r2SCAN+rVV10 predicts that SiMe3(NMe2) adsorbed on chlorinated monoclinic HfO2(-111), with 2.3 terminal Cl and 6.9 bridging Cl per nm² (coverage 0.76 × 10¹⁴ cm⁻², molecular state) has a deformation energy of the surface of 0.00 eV, an adsorbate deformation energy of 0.02 eV, an interaction energy of the deformed adsorbate and surface of -0.53 eV and an adsorption energy contribution from nonlocal vdW correlation of -0.39 eV.